{"formula": "tetragonal La4Co3Ga16", "sg": "P4/mmm", "xc": "DFT-r2SCAN", "electronic DOS at the Fermi energy [per eV per atom]": 0.19}